Computed values

[DFT-r2SCAN] Ti4Ir7Si6 (Im-3m, no. 229): wavelength at the reflectance minimum = 420 nm, reflectivity at the dip wavelength = 49 %